Computed values

[r²SCAN+rVV10] Y2AgAuS4 (space group P-6m2): barycentre of the filled part of the S 3p band referenced to the valence band edge E_v = -2.36 eV